First-principles data

crystal	symmetry	functional	remark	net magnetic moment μ [Bohr magnetons per atom]
Sn2TeS2	R-3m, rhombohedral	rev-vdW-DF2	-	0.00
TiSrC	P4/nmm, tetragonal	r2SCAN	-	0.00
Nb2HfO7	P2_1/c, monoclinic	r2SCAN+rVV10	-	0.00
NbAuSbTe4	P2_1/c, monoclinic	r2SCAN+rVV10	-	0.00
Al2SeF4	C2/m	r2SCAN+rVV10	-	0.00
RuGdLa3I5	P1, triclinic	r2SCAN	the magnetic order is undecided	0.40
Bi5Rh4Ni	Cmmm, orthorhombic	r2SCAN+rVV10	the magnetic order is undecided	0.02
AlCaO2	P-1, triclinic	r2SCAN	the magnetic order is undecided	0.01
TaSc2CuN4	C2/m, monoclinic	r2SCAN	-	0.00
Ir2YBa4LiO12	R-3m, rhombohedral	r2SCAN	-	0.00
In2Mn3Cr3	P-4m2, tetragonal	r2SCAN	-	1.01
ZrK2Rb2Po4	Pmmn, orthorhombic	r2SCAN	-	0.00
InMoMn2	Fm-3m, cubic	r2SCAN	-	1.40
PdIr2Ge	Immm, orthorhombic	r2SCAN	-	0.00
RhBF6	P2_1/m, monoclinic	r2SCAN	-	0.00
ScCu3O6	P-3m1, trigonal	r2SCAN	-	0.00
Ba3B2	P4/mmm, tetragonal	r2SCAN	-	0.00
RuMg	P321, trigonal	r2SCAN	the magnetic order is undecided	0.00
ZnAg4S3	Cc, monoclinic	r2SCAN+rVV10	-	0.00
ScTi4Mn2	I4/mmm	r2SCAN	-	0.00
Ba2AgTaO5	P21/m	r2SCAN	-	0.00
RuBa2O6	Cmcm, orthorhombic	r2SCAN	-	0.00
VRu2O4F2	Pc, monoclinic	r2SCAN+U	the magnetic order is undecided	0.00
MoB	Fm-3m, cubic	r2SCAN	-	0.00
Mg3Mo	P-1	r2SCAN	-	0.00
TiNi5Ge	I4mm	r2SCAN	-	0.00
NbMnO4	I4_1md, tetragonal	r2SCAN+U	-	0.00
ScSiO3	C2/m	r2SCAN	-	0.00
Ni2Co	P-3m1, trigonal	r2SCAN	-	1.10
V12Mo3C14	P63/mcm	r2SCAN	-	0.00
Sn2SiO6	P4_2/mnm, tetragonal	r2SCAN+rVV10	-	0.00
TiGa2Sn2	Immm	r2SCAN	-	0.00